Formula; Symmetry; System; Functional; Remark; RMS atomic displacement from lattice sites [Å]; Largest principal strain against the perfect crystal at equal volume (in any cell, uncertain by up to 2 points) [%]; Average number of silicon atoms coordinating an interstitial; Average number of nickel atoms coordinating an interstitial
nickel monosilicide; Pnma; N atoms randomly occupying interstitial sites, defect-to-lattice-site ratio 3.1:100; PBEsol; a cell changed shape, which a film might not allow; 0.12; 4.6; 2; 3